Calculated properties

| Crystal | Symmetry | Functional | Remark | Result |
|---|---|---|---|---|
| Cd3Zn2S4Te | R3m | PET-MAD-S 1.6 (machine-learned potential) | - | cell volume per atom 25 A^3/atom |
| triclinic CaMgTl$_{2}$BrCl$_{5}$ | #1 | DFT-HSE06 | doubtful: it includes the strain energy of another functional's geometry | alloy formation enthalpy from the R$\bar{3}$ parent compounds CaMgTl$_{2}$Cl$_{6}$ and CaMgTl$_{2}$Br$_{6}$ -1.393 meV atom⁻¹ |